* AlOCl (aluminum chloride oxide) (Pmmn, orthorhombic): DD-r2SCANH difference between the lowest direct and fundamental band gaps (E_dir − Eg) in DD-r2SCANH 0.16 eV
* double perovskite AlCa₂O₆Ta: DD-r2SCANH with spin-orbit coupling difference between the lowest direct and fundamental band gaps (E_dir − Eg) in DD-r2SCANH 0.09 eV
* KScO2 (R-3m): DD-r2SCANH difference between the lowest direct and fundamental band gaps (E_dir − Eg) in DD-r2SCANH 0.55 eV
* CsAuF₆ (cesium hexafluoroaurate(V)) (F4̄3m, cubic): DD-r2SCANH with spin-orbit coupling difference between the lowest direct and fundamental band gaps (E_dir − Eg) in DD-r2SCANH 0.03 eV